Computed values

C₁₄H₁₂Br₄ (space group P1̄) (P = 0.5 GPa) was studied in DFT-LDA, where its electron effective mass equals 1.07 mₑ.